AgYSSe (R3m) | r2SCAN | formation energy -1.5 eV/atom
AgAlSTe (Cc) | optB86b-vdW | formation energy -0.6 eV/atom
InGa$_3$Te$_4$I$_4$ (P1) | optB86b-vdW (remark: doubtful: it includes the strain energy of another functional's geometry) | formation energy -0.5 eV/atom
TiCoS2 (P-31m) | PET-OMat-S (machine-learned potential) | formation energy -0.8 eV/atom
Cs$_5$AgI$_4$ (I4/mmm) | PBEsol | formation energy -1.3 eV/atom
GeSnSSe (R$\bar{3}$m) | PET-MAD-S 1.6 (machine-learned potential) | formation energy -0.3 eV/atom
Hg$_4$MgS$_4$Se (R3m) | PBEsol+D3(BJ) | formation energy -0.4 eV/atom
Rb$_2$NaAsBr$_2$Cl$_4$ (I4/mmm) | HSE06 | formation energy -1.4 eV/atom
Mg$_2$ZrPt$_4$Ge (P4/mmm) | HSE06 | formation energy -0.9 eV/atom
NaInSe$_2$ (I$\bar{4}$2d) | PBEsol | formation energy -0.8 eV/atom
Mg$_2$NiPd$_3$Al$_2$ (I4mm) | PET-OMat-S (machine-learned potential) | formation energy -0.7 eV/atom
ScCuSn (P6$_3$mc) | r²SCAN-L | formation energy -0.5 eV/atom